orthorhombic Ta5Sb (Cmmm, orthorhombic); HSE06; calculated energy band gap: 0.00 eV
monoclinic In5Au6 (C2/m, monoclinic), -1.5% uniaxial strain along [100]; r2SCAN; calculated energy band gap: 0.00 eV